Crystal & Symmetry & System & Method & Result \\
\hline
KHS (potassium bisulfide) & P2$_{1}$/m, no. 11 & under biaxial strain of -2.4% in the (001) plane & BEEF-vdW & strain energy per atom 3.837 meV atom⁻¹; mean in-plane stress σ$_{∥}$ (positive = tensile) -0.979 GPa \\
AlBiO$_{3}$ & C2/m, no. 12 & under biaxial strain of +2% in the (001) plane & MS1 & strain energy per atom 4.524 meV atom⁻¹; mean in-plane stress σ$_{∥}$ (positive = tensile) 3.361 GPa \\
AlB2 & P6/mmm & +1.2% uniaxial strain along [11-20] & MACE-MPA-0 (machine-learned potential) & strain energy per atom 1.173 meV atom⁻¹; σ (uniaxial, tension positive) 3.678 GPa \\
ordered In$_{0.5}$Ga$_{0.5}$P$_{0.5}$Sb$_{0.5}$ & Pmm2, no. 25 & uniaxial strain ε = +3% along [100] & r2SCAN meta-GGA & strain energy per atom 6.118 meV atom⁻¹; σ (uniaxial, tension positive) 2.365 GPa \\